{"formula": "4H-SiC", "case": "point defect Nb_Si, 4H phase, silicon k position, q = +1, 1×10²⁶ defects/m³, orientation-averaged, no scattering by free electrons or holes", "xc": "HSE06 (partly with r2SCAN force constants) + T-matrix and Boltzmann transport", "remark": "the same calculation in r2SCAN missed its lab check on dopants that give free carriers; the defect's scattering is probably a little low; from a small supercell, whose images affect the defect strongly", "lattice thermal conductivity at 300 K with a boundary scattering length of 20 nm [W/m·K]": 25.7, "lattice thermal conductivity at 300 K with a boundary scattering length of 100 nm [W/m·K]": 53.7, "lattice thermal conductivity at 300 K with a boundary scattering length of 1000 nm [W/m·K]": 88.0}
{"formula": "AlN", "case": "point defect P_Al, 1×10²⁰ cm⁻³ defects in the -2 charge state, P displaced from the lattice site on relaxation, without phonon–carrier scattering", "xc": "PBEsol (partly with r2SCAN force constants) + T-matrix and Boltzmann transport", "remark": "the same calculation in r2SCAN missed its lab check on dopants that give free carriers; the defect's scattering is probably a little low", "lattice thermal conductivity perpendicular to the c axis at 300 K [W/m·K]": 81.3, "c-axis lattice thermal conductivity κL at 300 K [W/m·K]": 89.4}
{"formula": "zinc-blende GaAs", "sg": "F-43m", "case": "I on As's site, charge +2, no free-carrier scattering, 1e20 defects/cm³", "xc": "HSE06 (partly with r2SCAN force constants) + T-matrix and Boltzmann transport", "remark": "the same calculation in r2SCAN missed its lab check on dopants that give free carriers; the defect's scattering is probably a little low", "lattice thermal conductivity at 300 K with a boundary scattering length of 20 nm [W/m·K]": 5.53, "lattice thermal conductivity at 300 K with a boundary scattering length of 100 nm [W/m·K]": 10.1, "lattice thermal conductivity at 300 K with a boundary scattering length of 1000 nm [W/m·K]": 16.6}
{"formula": "InP", "case": "point defect F_P, charge q = 0, off-site relaxation of F, quasi-interstitial beside the vacant site", "xc": "PBEsol (partly with r2SCAN force constants) + T-matrix and Boltzmann transport", "remark": "the same calculation in r2SCAN missed its lab check; rough, as an atom is too loosely held to be harmonic", "κL at 300 K with 1 × 10¹⁷ defects/cm³ [W/m·K]": 50.3, "κL at 300 K with 1 × 10¹⁸ defects/cm³ [W/m·K]": 44.9, "κph (T = 300 K, n_def = 1 × 10¹⁹ cm⁻³) [W/m·K]": 28.7, "300 K lattice thermal conductivity at a defect density of 1E20 cm-3 [W/m·K]": 12.4}
{"formula": "wurtzite ZnO", "sg": "P63mc", "case": "V on Zn's site, charge +3, no free-carrier scattering, 1e20 defects/cm³, averaged over directions", "xc": "HSE06 (partly with r2SCAN force constants) + T-matrix and Boltzmann transport", "remark": "the same calculation in r2SCAN missed its lab check on dopants that give free carriers", "lattice thermal conductivity at 300 K with defect scattering from the mass difference only [W/m·K]": 53.3}
{"formula": "beta-Si₃N₄", "case": "point defect In_Si, direction-averaged, q = -1, n_def = 1e20 cm⁻³, carrier-phonon scattering not included", "xc": "r2SCAN + T-matrix and Boltzmann transport", "remark": "this method missed its lab check on dopants that give free carriers; may not be converged in the phonon mesh; this method makes the pure crystal's conductivity far too high", "lattice thermal conductivity at 300 K with defect scattering from the mass difference only [W/m·K]": 87.7}
{"formula": "zinc-blende AlP", "sg": "F-43m", "case": "N on P's site, neutral, 1e20 defects/cm³", "xc": "PBEsol (partly with r2SCAN force constants) + T-matrix and Boltzmann transport", "remark": "the same calculation in r2SCAN missed its lab check", "lattice thermal conductivity at 300 K with a boundary scattering length of 20 nm [W/m·K]": 9.67, "lattice thermal conductivity at 300 K with a boundary scattering length of 100 nm [W/m·K]": 20.4, "lattice thermal conductivity at 300 K with a boundary scattering length of 1000 nm [W/m·K]": 39.9}
{"formula": "α-Al₂O₃", "sg": "R-3c", "case": "point defect Li_Al, charge state -2, free-carrier scattering neglected, defect concentration 1 × 10²⁰ cm⁻³", "xc": "r2SCAN + T-matrix and Boltzmann transport", "remark": "this method missed its lab check on dopants that give free carriers; the defect's scattering is probably a little low", "lattice thermal conductivity perpendicular to the c axis at 300 K [W/m·K]": 34.7, "c-axis lattice thermal conductivity κL at 300 K [W/m·K]": 36.4}
{"formula": "C", "sg": "Fd-3m", "case": "interstitial N, neutral, 1 unpaired electron, 1e20 defects/cm³", "xc": "PBEsol (partly with r2SCAN force constants) + T-matrix and Boltzmann transport", "remark": "the same calculation in r2SCAN missed its lab check; leaves out scattering by the defect's spin or reorientation; from a small supercell, whose images affect the defect strongly", "lattice thermal conductivity κL at 300 K with the defect modeled as a massless force-constant perturbation [W/m·K]": 969}
{"formula": "beta-Ga₂O₃", "sg": "C2/m", "case": "point defect Zn_Ga, tetrahedrally coordinated Ga site, charge state -1, free-carrier scattering neglected, defect concentration 1 × 10²⁰ cm⁻³, directionally averaged", "xc": "PBEsol (partly with r2SCAN force constants) + T-matrix and Boltzmann transport", "remark": "the same calculation in r2SCAN missed its lab check on dopants that give free carriers; the defect's scattering is probably a little low", "lattice thermal conductivity at 300 K with defect scattering from force-constant changes only [W/m·K]": 16.0}
{"formula": "InN", "case": "point defect Ge_In, direction-averaged, q = +1, n_def = 1e20 cm⁻³, carrier-phonon scattering not included", "xc": "PBEsol (partly with r2SCAN force constants) + T-matrix and Boltzmann transport", "remark": "the same calculation in r2SCAN missed its lab check on dopants that give free carriers; the host's gap nearly or wholly closes in this functional", "lattice thermal conductivity at 300 K with defect scattering from the mass difference only [W/m·K]": 86.3}
{"formula": "c-BN", "case": "point defect Mg_B, defect charge +1, spin moment 2 μB, concentration 1·10²⁰ cm⁻³, neglecting scattering by free electrons and holes", "xc": "PBEsol (partly with r2SCAN force constants) + T-matrix and Boltzmann transport", "remark": "the same calculation in r2SCAN missed its lab check on dopants that give free carriers; the defect's scattering is probably a little low; leaves out scattering by the defect's spin or reorientation; rough, as its spin state depends on the k-points", "lattice thermal conductivity at 300 K with a boundary scattering length of 20 nm [W/m·K]": 55.8, "lattice thermal conductivity at 300 K with a boundary scattering length of 100 nm [W/m·K]": 131, "lattice thermal conductivity at 300 K with a boundary scattering length of 1000 nm [W/m·K]": 228}
{"formula": "GaN", "case": "point defect Ru_Ga, q = +1, without phonon-carrier scattering, orientational average", "xc": "PBEsol (partly with r2SCAN force constants) + T-matrix and Boltzmann transport", "remark": "the same calculation in r2SCAN missed its lab check on dopants that give free carriers; the defect's scattering is probably a little low; from a small supercell, whose images affect the defect strongly", "κL at 300 K with 1 × 10¹⁷ defects/cm³ [W/m·K]": 224, "κL at 300 K with 1 × 10¹⁸ defects/cm³ [W/m·K]": 222, "κph (T = 300 K, n_def = 1 × 10¹⁹ cm⁻³) [W/m·K]": 202, "300 K lattice thermal conductivity at a defect density of 1E20 cm-3 [W/m·K]": 132, "phonon thermal conductivity at 300 K and a defect density of 1 × 10²¹ cm⁻³ [W/m·K]": 58.4}
{"formula": "ZnInGaO₄", "sg": "R3m", "case": "point defect W_In, ordered model, q = +3, n_def = 1×10²⁰ cm⁻³, without phonon-carrier scattering", "xc": "PBEsol (partly with r2SCAN force constants) + T-matrix and Boltzmann transport", "remark": "the same calculation in r2SCAN missed its lab check on dopants that give free carriers; the defect's scattering is probably a little low; the change in the bonds probably reaches beyond the atoms calculated; the real, disordered material conducts heat much less well", "lattice thermal conductivity perpendicular to the c axis at 300 K [W/m·K]": 16.0, "c-axis lattice thermal conductivity κL at 300 K [W/m·K]": 12.9}
{"formula": "MgO", "sg": "Fm-3m", "case": "Ga on Mg's site, charge +1, no free-carrier scattering", "xc": "r2SCAN + T-matrix and Boltzmann transport", "remark": "this method missed its lab check on dopants that give free carriers; the defect's scattering is probably a little low", "κL at 300 K with 1 × 10¹⁷ defects/cm³ [W/m·K]": 53.8, "κL at 300 K with 1 × 10¹⁸ defects/cm³ [W/m·K]": 53.6, "κph (T = 300 K, n_def = 1 × 10¹⁹ cm⁻³) [W/m·K]": 52.3, "300 K lattice thermal conductivity at a defect density of 1E20 cm-3 [W/m·K]": 44.2, "phonon thermal conductivity at 300 K and a defect density of 1 × 10²¹ cm⁻³ [W/m·K]": 25.0}